First-principles data

Within HSE06 (relaxed in HSE06), H_i in a-Sn-Zn-O (Sn:Zn = 1:1) (remark: a learned potential made the glass; not checked against measurements; leaves out levels buried in the valence band; some of its traps are shallow in r2SCAN, and may ionise in a larger cell) is found to have a standard deviation over sites of the filled Kohn-Sham defect level (charge -1, as a hydroxyl beside two trapped electrons) of 0.37 eV. H_i in a-In-Sn-O (In:Sn = 1:1) was studied in HISS (remark: a learned potential made the glass; not checked against measurements; leaves out levels buried in the valence band; some of its traps are shallow in r2SCAN, and may ionise in a larger cell), where its standard deviation over sites of the filled Kohn-Sham defect level (charge -1, as a hydroxyl beside two trapped electrons) equals 0.40 eV. Within DD-PBE0, interstitial H in amorphous In-Y oxide (In:Y = 5:1) (remark: a learned potential made the glass; not checked against measurements; leaves out levels buried in the valence band; some of its traps are shallow in r2SCAN, and may ionise in a larger cell) is found to have a standard deviation over sites of the filled Kohn-Sham defect level (charge -1, as a hydroxyl beside two trapped electrons) of 0.33 eV. an H at an O vacancy site in amorphous In Ti oxide with In and Ti in the atomic ratio 5:1 was studied in HSE06 (remark: a learned potential made the glass; not checked against measurements; leaves out levels buried in the valence band; some of its traps are shallow in r2SCAN, and may ionise in a larger cell), where its standard deviation over sites of the filled Kohn-Sham defect level (charge -1) equals 0.23 eV.